| crystal | system | functional | remark | reaction energy at infinite separation of the adsorbed species [eV] |
|---|---|---|---|---|
| reaction Al(EtCp)Cl* → AlCl* + (EtCp)* on Al-terminated NiAl(100) | - | r²SCAN+rVV10//rev-vdW-DF2 | this method puts whole depositions too far uphill; an adsorbate's ring lies on the surface, and has nearly left its metal | -0.96 |
| elementary step *H2O2 → 2 *OH on Mo(110) in the presence of 4.5 preadsorbed N(CH3)2 species per nm² | 1.12 nm² cell | rev-vdW-DF2 | not checked against measurements | -5.17 |
| the reaction CO2* → CO* + O* on Rh(111) precovered with 9.9 O per nm² | 1.01 nm² cell | r²SCAN+rVV10//rev-vdW-DF2 | not checked against measurements; the layer rearranges into a higher form than its reference, and a lower one may exist; the search may have missed a lower arrangement of the layer; the slab's lower magnetic state isn't used | 0.92 |